DFT (r2SCAN) predicts that Zr substituting for Hf in HfTiCu3 (P4/nmm) (1 in 8) has a density of states within about 0.4 eV of the Fermi energy of 0.458 states/eV per atom.
DFT (r2SCAN) predicts that V₆Cr₂Mo₃In (#71) has a density of states within about 0.4 eV of the Fermi energy of 0.777 states/eV per atom and a mixing enthalpy with respect to Immm V₆Cr₅In and Immm V₆Mo₅In of 5.942 meV atom⁻¹.
SG4 predicts that the point defect Sn_Si in Rh₂Si (#62) (1 in 8) has a density of states within about 0.4 eV of the Fermi energy of 0.689 states/eV per atom.
DFT (PBEsol) gives the point defect Li_Mg (site 5 of 5) in Mg₁₅Y (#187) (1 in 30) a density of states within about 0.4 eV of the Fermi energy of 0.495 states/eV per atom.
rVV10 gives 1T-TiS₂ a density of states within about 0.4 eV of the Fermi energy of 0.251 states/eV per atom.
DFT (PBEsol) gives the point defect V_Si⁰ (site 3 of 6) in SnSi₆C₄Ge₃ (#8) (42-atom cell) a density of states within about 0.4 eV of the Fermi energy of 0.174 states/eV per atom.
DFT (r2SCAN) predicts that Ca₂Pd₃Sb₄ (#139) has a density of states within about 0.4 eV of the Fermi energy of 0.379 states/eV per atom.
DFT (PBEsol) predicts that the point defect Pd_Rh (8-fold site) in ScRh₄Ga₃ (#166) (1 in 16) has a density of states within about 0.4 eV of the Fermi energy of 0.379 states/eV per atom.
DFT (PBEsol) gives a neutral Al vacancy (site 4 of 4) in NbMoAg2Al4 (Pmm2) (32-atom cell) a density of states within about 0.4 eV of the Fermi energy of 0.732 states/eV per atom.
r2SCAN+rVV10 gives the point defect Al_Co in MgLa₂CoC (#123) (1 in 6) a density of states within about 0.4 eV of the Fermi energy of 0.644 states/eV per atom.
DFT (r2SCAN) predicts that the point defect V_Cu⁰ (site 1 of 4) in Cu₉Al₂Ge (#123) (48-atom cell) has a density of states within about 0.4 eV of the Fermi energy of 0.286 states/eV per atom.
DFT (PBEsol) predicts that the point defect Cd_Fe in Heusler FeCo₂Ga (1 in 8) has a density of states within about 0.4 eV of the Fermi energy of 0.536 states/eV per atom, a DOS spin polarization near EF of -4.59 %, a net magnetic moment of the simulation cell (spin only) of 34.38 μ_B and a largest local magnetic moment (spin contribution) of 2.778 μ_B.
SCAN+rVV10 gives Hf3Zr3CoSb2 (P-62m) a density of states within about 0.4 eV of the Fermi energy of 0.783 states/eV per atom.
vdW-DF2 gives Fe2CoGe (F-43m) a density of states within about 0.4 eV of the Fermi energy of 0.730 states/eV per atom, a DOS spin polarization near EF of -5.55 % and a largest local magnetic moment (spin contribution) of 2.629 μ_B.
r2SCAN+D3(BJ) gives WV₂MoSe₈ (#8) a density of states within about 0.4 eV of the Fermi energy of 0.381 states/eV per atom.
OFR2 predicts that the point defect La_Pt⁰ (site 1 of 3) in La₂Pt₄SnSi₃ (#115) (30-atom cell) has a density of states within about 0.4 eV of the Fermi energy of 0.464 states/eV per atom.
BLYP predicts that the point defect W_Ta (site 2 of 2) in Ta₄VMoC₄ (#2) (1 in 12) (remark: doubtful: the cells may differ in a second way, such as a distortion that only some of them made, so their differences needn't come from the stated change) has a density of states within about 0.4 eV of the Fermi energy of 0.553 states/eV per atom.
HSE12s gives K₄PtP₂ (#166) (remark: doubtful: a missing or small moment may come from starting with too little spin, or none) a density of states within about 0.4 eV of the Fermi energy of 0.619 states/eV per atom.
mTASK predicts that Mg₈Ag₂In (#44) has a density of states within about 0.4 eV of the Fermi energy of 0.254 states/eV per atom.
DFT (r2SCAN) predicts that ZrTiPt₁₀ (#12) has a density of states within about 0.4 eV of the Fermi energy of 0.747 states/eV per atom and a mixing enthalpy with respect to Cmmm TiPt₅ and Cmmm ZrPt₅ of 7.061 meV atom⁻¹.
SCAN predicts that Nb4O5 (P42/nmc) has a density of states within about 0.4 eV of the Fermi energy of 0.321 states/eV per atom.
GAM predicts that Ni5AsSe2 (Fmmm) has a density of states within about 0.4 eV of the Fermi energy of 0.737 states/eV per atom.
rev-vdW-DF2 gives the point defect V_S⁰ (site 1 of 3) in a sheet of Nb₂RhS₆ (45-atom cell) a density of states within about 0.4 eV of the Fermi energy of 0.329 states/eV per atom.
rev-vdW-DF2 predicts that SnSi₃C₂Ge₂ (#42) has a density of states within about 0.4 eV of the Fermi energy of 0.246 states/eV per atom.
DFT (r2SCAN) predicts that Y₃Si (#62) has a density of states within about 0.4 eV of the Fermi energy of 1.095 states/eV per atom.
hybrid DFT (HSE06) gives the point defect Mg_Cu in infinite-layer CaCuO₂ (25% Mg) a density of states within about 0.4 eV of the Fermi energy of 0.132 states/eV per atom.
optPBE-vdW gives the point defect Ni_Al in AuAl (#140) (1 in 16) a density of states within about 0.4 eV of the Fermi energy of 0.325 states/eV per atom.
HSEsol predicts that the point defect Mg_Al⁰ in MgAg₆Al (#123) (32-atom cell) has a density of states within about 0.4 eV of the Fermi energy of 0.244 states/eV per atom.
hybrid DFT (HSE06) predicts that the point defect La_Ca in Ca₂Pd₄Ge₃Si (#21) (1 in 6) has a density of states within about 0.4 eV of the Fermi energy of 0.349 states/eV per atom.
GAM predicts that the point defect Co_Ni in normal spinel NiAl₂O₄ (25% Co) (remark: doubtful: the cells may differ in a second way, such as a distortion that only some of them made, so their differences needn't come from the stated change) has a density of states within about 0.4 eV of the Fermi energy of 0.430 states/eV per atom.
DFT (PBEsol) predicts that Ta₄TiRu₇ (#156) has a density of states within about 0.4 eV of the Fermi energy of 1.088 states/eV per atom.
rev-vdW-DF2 gives MgLa₂Al (#123) a density of states within about 0.4 eV of the Fermi energy of 0.885 states/eV per atom.